DFT results

formula, symmetry, method, remark, formation energy per atom [eV/atom]
VHf₂, "C2/m, #12", PET-OMat-S (machine-learned potential), -, 0.11
VNiSi, P-62m, rSCAN, not the ground state; doubtful: it includes the strain energy of another functional's geometry, -0.60
Cd₃PbSeTe₃, "Pmm2, #25", HSE06, -, -0.52
Cu₃Pt₂, "I4/mmm, #139", PBEsol, -, -0.11
PbZr₂, "I4/mcm, #140", PBEsol, -, -0.20
CaSrNaKI₆, "R3, #146", PBEsol+D3(BJ), doubtful: it includes the strain energy of another functional's geometry, -2.00
Ca2Zn3S3Te2, R3m, r²SCAN+rVV10, -, -1.21
Al6C3N2, R-3m, optB86b-vdW, doubtful: it includes the strain energy of another functional's geometry, -0.62
YLuSi2, Amm2, PBEsol, -, -0.89
hafnium diselenide, "Pca2₁, #29", r2SCAN, -, -1.36
YCsS₂, "P6₃/mmc, #194", r2SCAN, -, -2.18
cubic Ba2BiTaO6, Fm-3m, HSE06, -, -2.61